First-principles data

1. ScRuRh2B in P4/mmm, neutral H interstitial, 30-atom cell, from the pure elements: r2SCAN+rVV10 energy of formation -0.5 eV
2. NiZrGe in P6_3mc, hexagonal: HSEsol density of states within about 0.2 eV of the Fermi energy 0.207 states/eV per atom
3. ZnFeLa2C in P4/mmm, tetragonal, nickel replacing zinc (Ni_Zn), 1-in-6 replacement: AM05 near-EF spin polarization -20.24 %, largest local spin magnetic moment μ_spin 0.747 μB
4. GaAlMg5Ca in C2/c, monoclinic: r²SCAN volume per atom 23 Å³/atom